model SiOCH: methylated a-SiO2, 2.8 Si-CH3 nm⁻², 1.4 OH nm⁻², MoCl5 adsorbed on a full inhibitor layer of bis(dimethylamino)dimethylsilane (bound by SiMe2(NMe2)2 + H* → SiC4H12N* + C2H7N; 0.7 per nm²), 1.45 nm² slab cell, gas phase at 10 Pa
functional: transition-state theory on r2SCAN+rVV10
remark: not checked against measurements; one patch of a glass that a learned potential made; the adsorbed precursor is ionized, so this holds only at about one per cell; the slab may have a lower form; with estimated vibrations
log10 of the equilibrium site occupancy (fraction of sites) by the intact molecule at 400 °C, neglecting reactions: -7.0

bare Cu(111) surface, H2O adsorbed on a full inhibitor layer of HCOOH (bound by HCOOH → CHO2* + ½ H2; 6.7 per nm²), 1.48 nm² slab cell, gas phase at 10 Pa
functional: transition-state theory on rev-vdW-DF2//r2SCAN+rVV10
remark: r2SCAN+rVV10 missed its lab check on layers' densities and losses; includes a rearrangement of the surface
log10 of the equilibrium site occupancy (fraction of sites) by the intact molecule at 250 °C, neglecting reactions: -7.9

bare W(110) surface, Mo(CO)6 adsorbed on a full inhibitor layer of ethanol (bound by EtOH → C2H5O* + ½ H2; 6.7 per nm²), less one molecule per cell,, 1.48 nm² slab cell, gas phase at 10 Pa
functional: transition-state theory on optB88-vdW//r2SCAN+rVV10
remark: not checked against measurements; the reference layer relaxed to a lower form; with estimated vibrations
log10 of the equilibrium site occupancy (fraction of sites) by the intact molecule at 250 °C, neglecting reactions: -9.4

amorphous Si3N4 surface with 4.3 NH2 nm⁻² and 4.3 NH nm⁻², HfCl4 adsorbed on a full inhibitor layer of 2,2,6,6-tetramethyl-3,5-heptanedione (enol) (bound by Hthd + NH2* → C11H19O2* + NH3; 1.7 per nm²), 1.16 nm² slab cell, gas phase at 10 Pa
functional: transition-state theory on HSE06-D3(BJ)//r2SCAN+rVV10
remark: not checked against measurements; one patch of a glass that a learned potential made; the slab has a lower form; with estimated vibrations
log10 of the equilibrium site occupancy (fraction of sites) by the intact molecule at 250 °C, neglecting reactions: -8.7

bare Ru(0001) surface, tricarbonyl(trimethylenemethane)ruthenium adsorbed on a full inhibitor layer of benzenethiol (bound by PhSH → C6H5* + S* + ½ H2; 1.9 per nm²), less one molecule per cell,, 1.57 nm² slab cell, gas phase at 10 Pa
functional: transition-state theory on r2SCAN+rVV10
remark: not checked against measurements; with estimated vibrations
log10 of the equilibrium site occupancy (fraction of sites) by the intact molecule at 250 °C, neglecting reactions: 0.0

clean TiN(100), MoOF4 adsorbed on a full inhibitor layer of bis(dimethylamino)dimethylsilane (bound by SiMe2(NMe2)2 → SiC4H12N* + C2H6N*; 1.1 per nm²), 1.78 nm² slab cell, gas phase at 10 Pa
functional: transition-state theory on r2SCAN+rVV10
remark: not checked against measurements; its electronic state is in doubt; with estimated vibrations
log10 of the equilibrium site occupancy (fraction of sites) by the intact molecule at 400 °C, neglecting reactions: 0.0

a-Al2O3 (7.2 OH/nm²), Mo(CO)6 adsorbed on a full inhibitor layer of butanoic acid (bound by nPrCOOH + OH* → C4H7O2* + H2O; 4.5 per nm²), less one molecule per cell,, 1.11 nm² slab cell, gas phase at 10 Pa
functional: transition-state theory on rev-vdW-DF2//r2SCAN+rVV10
remark: not checked against measurements; one patch of a glass that a learned potential made; the reference layer relaxed to a lower form; the slab has a lower form; with estimated vibrations
log10 of the equilibrium site occupancy (fraction of sites) by the intact molecule at 250 °C, neglecting reactions: -7.1